Crystal; Case; Method; Remark; Relative energy ΔE of the reactant complex (free gas + empty glass = 0) [eV]
Si2N2O in non-crystalline form; reaction Si-O + HBr → Si-Br + H-O of one molecule with one Si-O bond, attack on Si bonded to 2 O and 2 N, cleaving one typical 1.63 Å bond to O that bridges 2 Si at 135°; r2SCAN on r2SCAN+rVV10 geometries; "not checked against measurements; a learned potential made the glass"; 3.72
borophosphosilicate glass with three B and two P to 14 Si (modelled as Si28B6P4O75); reaction B-O + NH3 → B-NH2 + H-O of one molecule with one B-O bond, at one 1.37 Å bond picked for a low transition state, with the attacked B bonded to 3 O, and the leaving O to 1 B and 1 Si at an angle of 144° to the bond; PBE0-D3(BJ) on r2SCAN+rVV10 geometries; "not checked against measurements; the glass is a bond-switching model"; -0.52